DFT results

At the GGA-PBEsol level, TiO<sub>2</sub>(B) shows a closest interatomic contact involving titanium of 1.768 Å.

According to DFT-LDA, ordered Hf<sub>0.5</sub>Ti<sub>0.5</sub>O<sub>2</sub> (space group Pc) has a closest interatomic contact involving titanium of 1.828 Å.